DFT results

Within PBE+D3(BJ), monoclinic Mg1 P2 Se6 Ti1 (C2, #5) (remark: not the ground state) is found to have a density of states at the Fermi energy of 0.572 states/eV per atom, a spin polarisation near the Fermi level of 62.29 % and a maximum site-projected spin moment of 0.749 μ_B.